1. Si dangling bond (backed by two O and one Si) with added SH near the interface of SiO2 on Si(001) (model 2), at a depth of 0.9 Å in amorphous SiO₂ from interface 1: HISS (remark: one site in one model; a nearby site is lower; a lower state of another sort isn't counted; the site was built around H, so may be tight; a lower structure may be missing; its depth differs with its charge; not checked against measurements) binding energy (positive if bound) relative to a free SH radical (charge 0 before and after) 3.42 eV
2. a Si dangling bond (backed by three Si) with added SH near the interface of Al2O3 on Si(001), 0.9 Å into the Si from interface 1, the upper (001) face of Si against Al2O3: HISS (remark: one site in one model; the site was built around H, so may be tight; a lower structure may be missing; the passivant also bonds to other atoms; not checked against measurements) binding energy (positive if bound) relative to a free SH radical (charge 0 before and after) 1.70 eV, binding energy (positive if bound) relative to a free SH radical (Fermi level at the VBM of Si) 1.53 eV, binding energy (positive if bound) relative to a free SH radical (Fermi level at mid-gap of Si) 1.70 eV, binding energy (positive if bound) relative to a free SH radical (Fermi level at the CBM of Si) 1.17 eV